Calculated properties

With the Bethe-Salpeter equation (on r²SCAN's bands), we obtain for K$_{3}$Co(OH)$_{6}$ (R-3c) a S$_{1}$ exciton binding energy (BSE) of 3.799 eV, a splitting between the lowest singlet and the lowest bright exciton of 2852 meV, an energy difference ΔE between the first non-dark singlet state and the lowest singlet state of 2852 meV, a total oscillator strength per unit volume of the lowest-energy bright exciton of 0.14 per nm³, an oscillator strength f of the lowest-energy bright exciton, maximized over light polarization of 0.4 per nm³ and a singlet–triplet exchange splitting of the lowest exciton of 745.1 meV.
Calculations on Pb$_{2}$UO$_{5}$ (C2/c) with r²SCAN yield an energy above the lowest-energy combination of other phases of 12 meV per atom.